Within PBEsol, substitutional Al on the Si site (Al_Si) (next to 2 Ge, 1 Ir and 5 Ni) in IrNi3GeSi3 (space group Pm) (1 in 12) is found to have a substitution energy of 0.1 eV.

Within PBE, Nb substituting for Sn in cubic BaSnO3 (space group Pm-3m) (1 in 7) (remark: doubtful: it includes the strain energy of another functional's geometry) is found to have a substitution energy of -4.9 eV.